Relaxed structures from a DFT study of Zn on Al's site at the Al core of the 30° Shockley partial in AlSb (F-43m)

They can include metastable forms and reference structures, such as a clean host or a free molecule. Learned potentials proposed many of the starting structures, and made any amorphous part.

The defect in the dipole's cell (Al287Sb288Zn, charge -1), relaxed in r2SCAN:
576
Lattice="23.3494 -21.4254 1.0394 22.1577 21.4254 -0.9375 0 0 17.4789" pbc="T T T"
Sb 13.612 10.253 -0.399
Al 16.156 11.134 -0.262
Al 31.295 11.139 -0.328
Sb 18.732 6.685 -0.211
Sb 26.314 6.666 -0.177
Al 28.836 7.544 -0.226
Al 21.264 7.563 -0.175
Sb 21.232 10.237 -0.19
Sb 28.793 10.22 -0.241
Al 23.759 11.12 -0.184
Sb 16.184 13.814 -0.234
Al 18.723 14.7 -0.156
Al 26.275 14.686 -0.179
Al 18.801 4.013 -0.139
Al 26.387 3.992 -0.113
Sb 23.756 13.797 -0.146
Sb 18.791 17.376 -0.063
Sb 26.299 17.363 -0.097
Al 24 0.434 0.041
Al 16.572 0.458 0.047
Al 21.329 18.284 -0.037
Sb 14.117 -0.487 0.135
Al 14.14 -3.17 0.299
Al 29.272 -3.11 0.255
Sb 31.912 -7.556 0.422
Sb 34.466 -3.903 0.418
Al 11.684 -6.871 0.5
Al 34.444 -6.604 0.524
Sb 11.711 -4.239 0.507
Sb 9.133 -7.629 0.64
Al 6.643 -3.15 0.772
Al 37.03 -3.057 0.909
Sb 6.698 -0.456 0.932
Al 4.249 0.487 1.044
Sb 44.9 -0.461 1.165
Al 42.398 0.448 1.232
Sb 4.609 3.144 1.32
Sb 37.188 -0.404 1.361
Al 7.176 4.015 1.394
Sb 7.237 6.695 1.495
Al 37.549 4.064 1.608
Sb 37.613 6.733 1.664
Al 9.789 7.553 1.701
Sb 12.44 3.076 1.826
Sb 35.058 3.285 1.844
Al 32.606 7.612 1.833
Sb 32.565 10.278 1.827
Al 12.344 11.178 1.761
Sb 14.912 6.685 1.868
Sb 30.107 6.667 1.943
Sb 17.431 10.247 1.936
Sb 10.437 -0.67 1.996
Al 14.968 4.008 1.952
Al 30.175 3.983 2.04
Sb 22.529 6.671 2.018
Al 17.45 7.57 1.96
Al 25.054 7.552 2.01
Sb 25.016 10.227 1.997
Al 19.966 11.13 1.993
Al 27.537 11.108 1.954
Sb 19.979 13.807 2.032
Sb 27.522 13.782 1.987
Al 22.508 14.697 2.05
Sb 32.742 -0.439 2.133
Sb 20.076 3.115 2.069
Sb 27.655 3.109 2.07
Al 22.6 3.998 2.083
Sb 22.56 17.374 2.141
Al 25.083 18.281 2.116
Sb 25.301 -0.458 2.22
Al 20.238 0.447 2.244
Al 27.814 0.438 2.186
Sb 17.73 -0.449 2.292
Al 12.82 0.449 2.253
Sb 20.399 -18.297 2.395
Al 22.916 -17.391 2.358
Sb 22.989 -14.715 2.441
Al 22.987 -6.688 2.448
Sb 22.927 -4.015 2.375
Al 17.876 -3.123 2.404
Al 25.449 -3.127 2.381
Al 17.957 -13.812 2.506
Al 25.515 -13.823 2.451
Sb 17.973 -11.138 2.534
Sb 25.544 -11.146 2.482
Al 20.487 -10.251 2.484
Al 28.076 -10.257 2.53
Sb 20.468 -7.576 2.465
Sb 28.071 -7.58 2.5
Sb 15.376 -4.032 2.499
Sb 30.566 -4.006 2.481
Al 33.091 -3.058 2.532
Al 15.418 -6.708 2.55
Al 30.604 -6.681 2.581
Al 10.399 -3.285 2.619
Al 35.056 0.753 2.616
Sb 33.165 -11.176 2.69
Al 12.932 -10.294 2.679
Sb 12.92 -7.628 2.71
Sb 35.715 -7.552 2.741
Al 7.874 -6.758 2.841
Sb 7.885 -4.092 2.905
Al 38.266 -6.697 2.98
Al 8.163 0.459 3.001
Sb 38.324 -4.022 3.069
Al 40.885 -3.139 3.169
Sb 3.081 -0.461 3.237
Al 0.587 0.458 3.3
Sb 41.146 -0.471 3.395
Al 38.645 0.407 3.499
Sb 8.502 3.086 3.562
Sb 38.79 3.106 3.75
Al 11.078 3.915 3.943
Sb 11.075 6.619 3.916
Al 36.331 7.603 3.862
Zn 33.867 4.189 4.008
Sb 33.828 6.781 3.997
Al 13.61 7.558 4.029
Sb 13.612 10.252 3.972
Al 31.315 11.133 4.036
Al 28.847 7.555 4.129
Sb 28.802 10.232 4.126
Al 16.153 11.139 4.11
Sb 16.174 13.822 4.141
Sb 16.255 3.115 4.178
Sb 31.464 3.117 4.185
Al 18.792 4.002 4.235
Sb 18.726 6.677 4.16
Sb 26.325 6.669 4.19
Al 21.259 7.559 4.196
Sb 21.233 10.236 4.179
Al 23.761 11.123 4.185
Sb 23.768 13.801 4.222
Al 18.714 14.702 4.219
Al 26.29 14.694 4.189
Al 31.504 0.447 4.331
Sb 23.875 3.109 4.276
Al 26.392 3.992 4.251
Sb 18.771 17.378 4.318
Sb 26.342 17.375 4.269
Al 21.307 18.282 4.339
Sb 21.536 -0.453 4.417
Sb 29.016 -0.467 4.414
Al 24.041 0.439 4.397
Al 16.407 0.45 4.445
Sb 24.165 -18.289 4.537
Al 19.131 -17.404 4.596
Al 26.699 -17.384 4.552
Sb 26.779 -14.708 4.64
Al 21.722 -13.826 4.634
Sb 24.254 -7.582 4.643
Sb 19.149 -4.017 4.585
Sb 26.726 -4.026 4.589
Al 21.66 -3.124 4.552
Al 29.251 -3.121 4.63
Sb 13.878 -0.469 4.562
Sb 19.207 -14.722 4.673
Al 29.318 -13.821 4.709
Sb 21.745 -11.148 4.666
Sb 29.358 -11.138 4.728
Al 16.714 -10.254 4.729
Al 24.268 -10.258 4.663
Sb 16.697 -7.583 4.719
Al 19.207 -6.69 4.653
Al 26.782 -6.698 4.671
Al 14.097 -3.14 4.673
Sb 14.216 -11.162 4.827
Al 31.898 -10.246 4.849
Sb 31.916 -7.553 4.79
Sb 34.483 -3.901 4.78
Al 11.625 -6.699 4.877
Al 34.45 -6.603 4.89
Sb 11.59 -3.999 4.892
Sb 9.129 -7.62 5.011
Al 6.709 -3.156 5.136
Sb 6.976 -0.472 5.241
Al 35.12 0.744 5.234
Al 37.067 -3.093 5.258
Al 4.446 0.456 5.375
Sb 44.819 -0.461 5.56
Al 42.319 0.451 5.636
Sb 37.428 -0.475 5.71
Sb 4.64 3.129 5.678
Al 7.195 4.006 5.743
Sb 7.248 6.688 5.852
Al 37.573 4.066 5.961
Sb 37.62 6.734 6.016
Sb 35.096 3.248 6.106
Al 9.795 7.553 6.064
Al 12.344 11.181 6.13
Sb 12.399 3.05 6.218
Sb 14.899 6.667 6.242
Al 32.599 7.622 6.178
Sb 32.562 10.285 6.219
Al 14.946 3.983 6.331
Al 30.158 3.989 6.316
Sb 30.101 6.673 6.307
Al 17.441 7.559 6.33
Sb 17.428 10.238 6.303
Al 27.537 11.103 6.321
Sb 20.082 3.115 6.436
Sb 27.643 3.108 6.446
Sb 22.532 6.671 6.386
Al 25.057 7.55 6.373
Sb 25.016 10.225 6.365
Al 19.964 11.124 6.361
Sb 19.983 13.801 6.396
Sb 27.517 13.776 6.363
Al 22.511 14.696 6.414
Sb 32.959 -0.385 6.463
Al 22.605 3.998 6.451
Sb 22.569 17.374 6.499
Al 25.092 18.286 6.47
Sb 17.76 -0.455 6.593
Sb 25.268 -0.463 6.613
Al 20.26 0.446 6.577
Al 27.77 0.437 6.581
Al 22.904 -17.39 6.731
Sb 20.382 -18.295 6.767
Sb 22.983 -14.713 6.812
Al 25.509 -13.815 6.823
Sb 20.465 -7.576 6.842
Al 22.984 -6.691 6.823
Sb 15.378 -4.038 6.84
Sb 22.922 -4.018 6.752
Sb 30.589 -3.986 6.843
Al 17.878 -3.127 6.758
Al 25.443 -3.131 6.754
Al 12.665 0.43 6.805
Al 17.963 -13.809 6.872
Sb 17.975 -11.136 6.906
Sb 25.545 -11.138 6.852
Al 20.488 -10.251 6.857
Al 28.078 -10.25 6.902
Sb 28.08 -7.571 6.869
Al 15.423 -6.713 6.904
Al 30.616 -6.667 6.948
Al 33.119 -3.026 6.885
Al 12.931 -10.297 7.006
Sb 12.923 -7.633 7.005
Sb 33.167 -11.176 7.057
Sb 35.711 -7.549 7.113
Al 7.869 -6.769 7.22
Al 10.373 -3.28 7.194
Sb 7.863 -4.107 7.312
Al 38.259 -6.692 7.363
Sb 38.306 -4.013 7.467
Sb 3.126 -0.453 7.528
Al 40.865 -3.129 7.552
Al 0.627 0.459 7.614
Al 8.003 0.487 7.556
Sb 10.37 -0.662 7.81
Sb 41.057 -0.454 7.819
Al 38.548 0.478 7.955
Sb 8.463 3.116 7.953
Sb 38.79 3.15 8.132
Al 36.355 7.603 8.218
Al 11.055 3.93 8.325
Al 33.89 4.034 8.323
Sb 11.066 6.63 8.289
Sb 33.848 6.715 8.343
Sb 13.612 10.253 8.34
Al 13.605 7.56 8.399
Al 31.295 11.139 8.408
Sb 16.276 3.115 8.545
Sb 31.397 3.138 8.527
Sb 18.732 6.685 8.529
Al 28.836 7.545 8.493
Sb 21.232 10.237 8.55
Sb 28.792 10.221 8.498
Al 16.156 11.133 8.478
Sb 16.184 13.814 8.506
Al 31.612 0.478 8.607
Al 18.801 4.012 8.601
Al 26.385 3.992 8.622
Sb 26.314 6.666 8.562
Al 21.264 7.563 8.564
Al 23.759 11.12 8.554
Sb 23.757 13.797 8.593
Al 18.724 14.7 8.583
Al 26.276 14.686 8.559
Sb 26.299 17.363 8.643
Sb 29.1 -0.447 8.745
Sb 23.868 3.105 8.651
Sb 18.792 17.376 8.675
Al 21.33 18.283 8.702
Sb 21.487 -0.453 8.799
Al 24 0.434 8.78
Al 16.572 0.458 8.787
Sb 24.176 -18.289 8.896
Al 26.711 -17.387 8.907
Al 21.644 -3.124 8.923
Sb 14.117 -0.487 8.875
Al 19.144 -17.396 8.977
Sb 19.209 -14.716 9.044
Sb 26.784 -14.71 9
Al 21.725 -13.822 9.006
Sb 21.752 -11.145 9.036
Al 24.274 -10.253 9.035
Sb 24.264 -7.577 9.012
Al 19.191 -6.691 9.024
Al 26.792 -6.687 9.039
Sb 19.13 -4.015 8.957
Sb 26.741 -4.013 8.955
Al 14.14 -3.17 9.039
Al 29.271 -3.111 8.991
Al 29.325 -13.831 9.072
Sb 29.359 -11.146 9.096
Al 16.701 -10.261 9.098
Sb 16.677 -7.585 9.092
Sb 14.187 -11.146 9.194
Al 31.898 -10.25 9.217
Sb 31.911 -7.556 9.161
Al 11.684 -6.871 9.239
Sb 11.711 -4.239 9.248
Sb 34.463 -3.903 9.153
Al 34.444 -6.605 9.263
Sb 9.133 -7.629 9.384
Al 6.643 -3.15 9.511
Al 37.025 -3.059 9.648
Sb 6.698 -0.456 9.671
Al 4.249 0.487 9.783
Sb 44.903 -0.461 9.904
Al 42.401 0.448 9.968
Sb 37.194 -0.402 10.101
Sb 4.61 3.144 10.058
Al 7.177 4.015 10.133
Sb 7.238 6.695 10.234
Al 37.577 4.073 10.351
Sb 37.615 6.737 10.391
Al 9.789 7.553 10.441
Sb 35.068 3.26 10.55
Al 32.594 7.609 10.533
Al 12.344 11.178 10.5
Sb 12.44 3.076 10.565
Sb 14.912 6.685 10.607
Sb 32.566 10.274 10.569
Sb 10.436 -0.669 10.736
Al 14.968 4.007 10.692
Al 30.169 3.996 10.737
Sb 30.097 6.675 10.677
Al 17.45 7.57 10.7
Al 25.053 7.553 10.747
Sb 17.431 10.247 10.675
Sb 25.015 10.227 10.736
Al 19.966 11.13 10.732
Al 27.535 11.109 10.69
Sb 27.521 13.783 10.727
Sb 20.074 3.115 10.809
Sb 27.656 3.108 10.81
Al 22.599 3.998 10.824
Sb 22.528 6.671 10.758
Sb 19.979 13.807 10.771
Al 22.508 14.697 10.789
Sb 32.74 -0.448 10.857
Al 27.817 0.436 10.92
Sb 22.561 17.374 10.881
Al 25.084 18.281 10.855
Sb 17.729 -0.45 11.032
Sb 25.303 -0.457 10.96
Al 12.82 0.449 10.992
Al 20.237 0.446 10.984
Sb 20.406 -18.297 11.134
Al 22.922 -17.391 11.098
Sb 22.928 -4.014 11.115
Al 17.875 -3.124 11.143
Al 25.451 -3.127 11.12
Sb 22.991 -14.714 11.18
Al 17.966 -13.811 11.243
Al 25.517 -13.822 11.191
Sb 25.545 -11.145 11.222
Al 20.488 -10.251 11.223
Sb 20.468 -7.577 11.205
Sb 28.072 -7.579 11.24
Al 22.988 -6.688 11.188
Sb 15.375 -4.034 11.238
Sb 30.565 -4.006 11.219
Sb 17.973 -11.138 11.271
Al 28.077 -10.256 11.269
Al 15.417 -6.711 11.289
Al 30.605 -6.681 11.321
Al 33.093 -3.068 11.27
Sb 33.166 -11.175 11.429
Al 12.934 -10.297 11.411
Sb 12.919 -7.631 11.449
Al 10.398 -3.284 11.359
Al 35.056 0.723 11.358
Sb 35.716 -7.551 11.48
Al 7.873 -6.756 11.582
Sb 7.884 -4.091 11.645
Al 38.267 -6.696 11.719
Al 8.163 0.46 11.74
Sb 38.325 -4.019 11.808
Al 40.887 -3.141 11.908
Sb 3.083 -0.461 11.976
Al 0.59 0.458 12.039
Sb 41.153 -0.472 12.135
Al 38.653 0.402 12.238
Sb 8.502 3.086 12.302
Sb 38.805 3.102 12.487
Al 36.365 7.601 12.6
Al 11.078 3.915 12.682
Al 33.875 4.177 12.745
Sb 11.075 6.619 12.656
Sb 33.825 6.818 12.735
Sb 13.612 10.252 12.711
Al 13.61 7.557 12.768
Al 16.153 11.139 12.849
Al 31.312 11.132 12.776
Sb 16.254 3.114 12.918
Sb 31.427 3.11 12.919
Sb 18.725 6.676 12.9
Sb 26.323 6.67 12.929
Al 21.258 7.56 12.936
Al 28.841 7.56 12.869
Sb 21.232 10.236 12.919
Sb 28.799 10.234 12.866
Al 23.76 11.123 12.925
Sb 16.174 13.822 12.879
Al 26.289 14.694 12.929
Sb 23.877 3.109 13.016
Al 18.79 4.001 12.975
Al 26.392 3.995 12.99
Sb 23.767 13.802 12.961
Al 18.715 14.701 12.958
Sb 26.341 17.376 13.009
Al 24.041 0.439 13.136
Al 31.527 0.415 13.071
Sb 18.773 17.377 13.057
Al 21.308 18.282 13.078
Sb 21.536 -0.453 13.157
Sb 29.023 -0.456 13.153
Al 16.406 0.449 13.184
Sb 24.17 -18.289 13.276
Al 19.146 -17.402 13.334
Al 26.703 -17.383 13.291
Sb 19.148 -4.02 13.324
Sb 26.731 -4.02 13.328
Al 21.659 -3.125 13.291
Sb 13.877 -0.47 13.302
Sb 19.211 -14.721 13.412
Sb 26.781 -14.707 13.38
Al 21.727 -13.824 13.373
Al 29.319 -13.82 13.448
Sb 21.747 -11.146 13.405
Al 24.271 -10.255 13.403
Sb 24.257 -7.579 13.382
Al 19.205 -6.693 13.392
Al 26.786 -6.693 13.41
Al 14.097 -3.141 13.413
Al 29.258 -3.117 13.37
Sb 29.359 -11.137 13.468
Al 16.715 -10.26 13.469
Sb 16.695 -7.589 13.458
Sb 31.917 -7.552 13.53
Sb 34.484 -3.902 13.52
Sb 14.211 -11.165 13.566
Al 31.9 -10.246 13.588
Al 11.625 -6.7 13.617
Al 34.452 -6.605 13.629
Sb 11.589 -4.001 13.631
Sb 9.129 -7.622 13.75
Al 6.708 -3.154 13.876
Al 37.068 -3.093 13.998
Sb 6.976 -0.47 13.981
Al 35.119 0.722 13.972
Al 4.447 0.457 14.115
Sb 44.823 -0.461 14.299
Al 42.323 0.45 14.376
Sb 4.64 3.129 14.419
Sb 37.435 -0.47 14.453
Al 7.196 4.006 14.483
Sb 7.249 6.689 14.591
Al 37.606 4.074 14.695
Sb 37.624 6.738 14.767
Al 9.795 7.553 14.803
Sb 35.116 3.236 14.872
Al 12.344 11.18 14.87
Sb 12.399 3.05 14.958
Sb 14.899 6.666 14.982
Al 32.587 7.62 14.957
Sb 17.428 10.239 15.042
Sb 32.564 10.282 14.955
Al 14.945 3.983 15.071
Al 30.159 4.002 15.094
Sb 22.531 6.671 15.125
Sb 30.091 6.68 15.051
Al 17.44 7.56 15.069
Al 25.056 7.551 15.115
Sb 25.014 10.225 15.105
Al 19.964 11.124 15.101
Al 27.535 11.104 15.064
Sb 19.982 13.801 15.136
Sb 27.516 13.777 15.102
Sb 32.964 -0.386 15.217
Sb 20.081 3.115 15.175
Sb 27.648 3.109 15.183
Al 22.604 3.998 15.19
Al 22.511 14.696 15.154
Sb 22.568 17.374 15.239
Al 25.091 18.286 15.21
Sb 17.759 -0.456 15.333
Al 20.259 0.446 15.316
Al 27.774 0.437 15.326
Sb 25.272 -0.46 15.352
Sb 20.389 -18.296 15.507
Al 22.909 -17.389 15.47
Sb 22.924 -4.016 15.491
Al 17.877 -3.128 15.497
Al 25.445 -3.129 15.495
Al 12.664 0.43 15.544
Sb 22.985 -14.712 15.551
Al 17.972 -13.808 15.613
Al 25.511 -13.813 15.562
Sb 17.974 -11.136 15.648
Sb 25.546 -11.136 15.591
Al 20.489 -10.25 15.596
Al 28.08 -10.248 15.641
Sb 20.466 -7.576 15.582
Sb 28.082 -7.568 15.609
Al 15.423 -6.715 15.644
Al 22.985 -6.69 15.562
Sb 15.377 -4.04 15.579
Sb 30.591 -3.983 15.585
Al 33.125 -3.033 15.631
Sb 12.922 -7.635 15.744
Al 30.618 -6.665 15.689
Sb 33.168 -11.176 15.797
Al 12.934 -10.299 15.752
Sb 35.712 -7.549 15.853
Al 10.373 -3.28 15.933
Al 7.868 -6.767 15.958
Al 38.26 -6.692 16.101
Sb 7.862 -4.105 16.05
Sb 38.307 -4.014 16.206
Al 40.866 -3.13 16.291
Sb 3.126 -0.453 16.268
Al 8.003 0.488 16.297
Al 0.627 0.459 16.355
Sb 10.369 -0.661 16.549
Sb 41.059 -0.455 16.558
Al 38.551 0.476 16.706
Sb 8.463 3.117 16.693
Sb 38.79 3.148 16.874
Sb 11.066 6.63 17.029
Al 36.356 7.603 16.976
Al 11.056 3.93 17.065
Al 33.893 4.035 17.112
Sb 33.849 6.716 17.103
Al 13.605 7.56 17.139
Sb 16.276 3.115 17.284
Sb 31.399 3.14 17.288
Al 31.614 0.48 17.367
Sb 23.869 3.106 17.387
Sb 21.487 -0.453 17.538
Sb 29.102 -0.446 17.489
Sb 24.175 -18.289 17.637
Al 26.71 -17.386 17.647
Al 19.144 -17.396 17.712
Sb 26.784 -14.71 17.74
Al 21.725 -13.823 17.746
Sb 19.13 -4.015 17.696
Sb 26.742 -4.012 17.696
Al 21.644 -3.124 17.662
Sb 19.209 -14.717 17.787
Al 29.325 -13.831 17.811
Sb 21.752 -11.145 17.776
Sb 29.359 -11.146 17.835
Al 16.701 -10.26 17.841
Al 24.274 -10.253 17.774
Sb 16.677 -7.585 17.832
Sb 24.264 -7.577 17.751
Al 19.191 -6.691 17.764
Al 26.792 -6.687 17.779
Sb 14.187 -11.146 17.939
Al 31.898 -10.25 17.956
